DFT results

Q: What does r²SCAN give for TiSi2O6 (space group Pbca)?
A: The theoretical smallest direct gap is 3.88 eV.

Q: What does r2SCAN+rVV10 give for monoclinic K₂Na₂CeS₄ (space group C2/m, No. 12)?
A: The theoretical smallest direct gap is 1.29 eV.